crystal & space group & system & method & remark & result \\
\hline
AlLi & Fd-3m, cubic & jump of one matrix lithium atom into an adjacent vacant lithium site, jump vector (-0.25, 0.25, 0.25) in fractional coordinates, jump length 2.75 Å & DFT-r2SCAN & not checked against measurements & energy barrier 0.12 eV \\
hydroxylated monoclinic HfO2(001), with 7.6 bridging OH per nm² & - & band of the Hf-Cl stretch of Cl bonded to Hf (2 modes per cell) at the reacting site after the step O-H* + HfCl4 → O-HfCl3* + HCl, 1.1 nm² cell & rev-vdW-DF2 & such values missed their lab check in r2SCAN+rVV10; the product may have lower forms & harmonic wavenumber (intensity-weighted mean) 325 cm-1 \\
a-In-Ga-O (cation ratio In:Ga = 2:1) & - & In atom (neighbours O at 2.09, 2.10, 2.11, 2.17 and 2.21 Å; nearest metal Ga at 3.07 Å; 2.34 Å from the defect) at an O vacancy (charge +1; the missing O was bonded to 4 In; nearest metals In at 1.9 Å, In at 2.1 Å, In at 2.3 Å, In at 2.5 Å and Ga at 3.4 Å) & DFT-r2SCAN & a learned potential made the glass; it may ionize in a larger cell; this form is never the stable one in HSE06 & net s spin on the atom (in its PAW sphere) 0.009 electrons; net p spin on the atom (in its PAW sphere) 0.003 electrons; net d spin on the atom (in its PAW sphere) 0.004 electrons \\
Ti at the coincidence interface of Ir(111) with O-terminated α-quartz SiO2(0001) & - & one solute atom per 0.83 nm², matched at 13:4 surface cells, rotated by 13.9°, SiO2 strained by -0.4% and -0.4% & RPBE & the same calculation in r2SCAN missed its lab check; an idealized interface, with no sites tried inside the SiO2; the partner has distorted; the fracture surfaces are metastable; the bare oxygen-rich face may have a lower form & Rice-Wang change in the work of separation per solute atom (negative if embrittling) (solute on the Ir fracture surface) 1.83 eV \\